Formula  Symmetry  System  Theory  Remark  Result
AlSb  P6_3/mmc  -2% biaxial strain in the (0001) plane  rMS-RPBEl  -  DOS near E_F (about ±0.2 eV) 0.370 states/eV per atom; average Fermi velocity 7.752 10⁵ m/s; mean biaxial stress (tension positive) -1.288 GPa
VNbMoP3  R3  -0.8% biaxial strain in the (0001) plane  SOGGA  -  DOS near E_F (about ±0.2 eV) 0.479 states/eV per atom; E_strained − E_unstrained 1.752 meV/atom; mean biaxial stress (tension positive) -2.329 GPa
TiVGe  Pmm2  -  HSE06  -  DOS near E_F (about ±0.2 eV) 0.467 states/eV per atom
ZrNbAl4  F-43m  -  PBEsol  -  DOS near E_F (about ±0.2 eV) 0.394 states/eV per atom; Hill shear modulus 96.02 GPa; VRH-averaged elastic modulus E 232.3 GPa; elastic tensor component C11 269.8 GPa; elastic tensor component C12 64.99 GPa; elastic tensor component C44 91.98 GPa
Hf4GaPb  I422  -  HSE06  -  DOS near E_F (about ±0.2 eV) 0.403 states/eV per atom; Hill shear modulus 74.75 GPa; VRH-averaged elastic modulus E 185.9 GPa; elastic tensor component C11 205.9 GPa; elastic tensor component C12 82.77 GPa; elastic tensor component C13 68.61 GPa
W2TaMo3  P2/m  -  PBEsol  -  DOS near E_F (about ±0.2 eV) 0.424 states/eV per atom; Hill shear modulus 129.4 GPa; VRH-averaged elastic modulus E 336.7 GPa; polarization-averaged intraband plasma energy 7.329 eV; product of resistivity and electron mean free path, averaged over directions 8.326 10⁻¹⁶ Ω m²; Poisson's ratio from the Hill-averaged bulk and shear moduli 0.301
W2AlSi3  P4mm  -  HSE06  -  DOS near E_F (about ±0.2 eV) 0.276 states/eV per atom
Hf3ZrCN3  Immm  -  LDA  -  DOS near E_F (about ±0.2 eV) 0.263 states/eV per atom
In2AlAs2N  Imm2  -  BEEF-vdW  -  DOS near E_F (about ±0.2 eV) 0.100 states/eV per atom
WPt2Cu  P4/mmm  -  LAK  -  DOS near E_F (about ±0.2 eV) 0.430 states/eV per atom; average Fermi velocity 5.825 10⁵ m/s
Zr2TiSb  P4/mmm  -  HSE12s  -  DOS near E_F (about ±0.2 eV) 0.861 states/eV per atom; average Fermi velocity 3.509 10⁵ m/s
ZrNi5  Cmmm  +1.6% uniaxial strain along [010]  WC  -  DOS near E_F (about ±0.2 eV) 1.043 states/eV per atom
Ti3Co  Immm  -  PBEsol  -  DOS near E_F (about ±0.2 eV) 1.188 states/eV per atom; average Fermi velocity 2.431 10⁵ m/s; Hill shear modulus 56.01 GPa; VRH-averaged elastic modulus E 148.7 GPa; Poisson's ratio from the Hill-averaged bulk and shear moduli 0.328; polycrystalline longitudinal elastic wave velocity v_l 6.110 km s⁻¹
Hf2S  P6_3/mmc  +1.2% biaxial strain in the (10-10) plane  mBEEF  doubtful  DOS near E_F (about ±0.2 eV) 0.468 states/eV per atom
Pd4Ni  Immm  -  PBEsol+SOC  -  DOS near E_F (about ±0.2 eV) 1.738 states/eV per atom; largest local spin magnetic moment μ_spin 0.925 μ_B; maximum absolute m_orb over all atomic sites 0.098 μ_B
Cu3In2Te2  R-3m  -  HSE06  -  DOS near E_F (about ±0.2 eV) 0.199 states/eV per atom
Ru5Ag3  Amm2  -  LDA  -  DOS near E_F (about ±0.2 eV) 1.085 states/eV per atom
ordered Be2Zr0.5Ti0.5  Immm  -  r2SCAN  -  DOS near E_F (about ±0.2 eV) 0.503 states/eV per atom
half-Heusler MgPtSn  -  -  PBEsol  -  DOS near E_F (about ±0.2 eV) 0.427 states/eV per atom; average Fermi velocity 9.627 10⁵ m/s; Hill shear modulus 34.39 GPa; VRH-averaged elastic modulus E 92.67 GPa; elastic tensor component C11 144.8 GPa; elastic tensor component C12 79.25 GPa
Ga3AlP2Sb2  P3m1  -  PBEsol  -  DOS near E_F (about ±0.2 eV) 0.050 states/eV per atom; Hill shear modulus 35.01 GPa; VRH-averaged elastic modulus E 88.58 GPa; elastic tensor component C11 110.2 GPa; elastic tensor component C12 41.65 GPa; elastic tensor component C13 29.80 GPa
Hf3C2N  P-3m1  +5.4% shear strain between [0001] and [1-100]  PBEsol  -  DOS near E_F (about ±0.2 eV) 0.162 states/eV per atom; E_strained − E_unstrained 23.40 meV/atom; shearing stress 11.74 GPa
ordered IrIn0.5Al0.5  P4/mmm  -  PBEsol  -  DOS near E_F (about ±0.2 eV) 0.325 states/eV per atom; average Fermi velocity 7.334 10⁵ m/s; Hill shear modulus 90.72 GPa; VRH-averaged elastic modulus E 239.1 GPa; elastic tensor component C11 374.0 GPa; elastic tensor component C12 112.0 GPa
MgSc2C  R-3m  on the lattice of MgSc2O  MS2  -  DOS near E_F (about ±0.2 eV) 0.662 states/eV per atom; average Fermi velocity 2.425 10⁵ m/s
WRh2  Cmcm  -  optB88-vdW  -  DOS near E_F (about ±0.2 eV) 0.686 states/eV per atom
WPt3  Pm-3m  -  r2SCAN  -  DOS near E_F (about ±0.2 eV) 1.530 states/eV per atom; average Fermi velocity 2.935 10⁵ m/s; polarization-averaged intraband plasma energy 5.493 eV; product of resistivity and electron mean free path, averaged over directions 5.580 10⁻¹⁶ Ω m²
InB3As4  R3m  at 10 GPa  r²SCAN+SOC  -  DOS near E_F (about ±0.2 eV) 0.177 states/eV per atom
La2Ir2Zn  Immm  -  LDA  -  DOS near E_F (about ±0.2 eV) 0.674 states/eV per atom
TiTaSb  I4/mmm  -  WC  -  DOS near E_F (about ±0.2 eV) 0.640 states/eV per atom
CdZnSn2Bi4  I-4  at 4.5 GPa  optB86b-vdW  -  DOS near E_F (about ±0.2 eV) 0.090 states/eV per atom
Nb5Ga  P2/m  -  PBEsol  doubtful: it relaxed to a cell whose proportions differ from the given one's by over 8%  DOS near E_F (about ±0.2 eV) 0.853 states/eV per atom; Hill shear modulus 56.20 GPa; VRH-averaged elastic modulus E 152.5 GPa; Poisson's ratio from the Hill-averaged bulk and shear moduli 0.357; polycrystalline longitudinal elastic wave velocity v_l 5.391 km s⁻¹; aggregate shear-wave velocity V_S 2.544 km s⁻¹
TaW5Nb2  I4/mmm  -  SCAN+rVV10  -  DOS near E_F (about ±0.2 eV) 0.427 states/eV per atom
Ge3Si2C  I-4m2  at 2.5 GPa  GFN1-xTB (tight binding)  -  DOS near E_F (about ±0.2 eV) 0.051 states/eV per atom